Calculated properties

r2SCAN+rVV10 gives the reaction La-O + HF → La-F + H-O of one molecule with one La-O bond in vitreous La2Si2O7 (at one 2.45 Å bond picked as typical, with the attacked La bonded to 7 O, and the leaving O to 1 Si and 2 La at angles of 97° and 145° to the bond, before the molecule comes) (remark: a learned potential made the glass) a partial charge of the attacked lanthanum from Bader analysis of 2.22 e and an AIM charge on the departing oxygen atom of -1.55 e. r2SCAN+rVV10 predicts that the reaction La-O + HF → La-F + H-O of one molecule with one La-O bond in vitreous La2O3 (at one 2.46 Å bond picked as typical, with the attacked La bonded to 7 O, and the leaving O to 4 La at angles of 104°, 106° and 135° to the bond, in the product) (remark: a learned potential made the glass; other bonds change too; the molecule falls apart with no barrier) has a partial charge of the attacked lanthanum from Bader analysis of 2.06 e, an AIM charge on the departing oxygen atom of -1.38 e, a Bader charge q of the F from the incoming molecule of -0.83 e and a q_Bader(transferred H) of 0.61 e. r2SCAN+rVV10 predicts that the reaction La-O + NH3 → La-NH2 + H-O of one molecule with one La-O bond in vitreous LaAlO3 (at one 2.59 Å bond picked as typical, with the attacked La bonded to 7 O, and the leaving O to 1 Al and 3 La at angles of 92°, 99° and 102° to the bond, before the molecule comes) (remark: a learned potential made the glass) has a partial charge of the attacked lanthanum from Bader analysis of 2.17 e and an AIM charge on the departing oxygen atom of -1.50 e.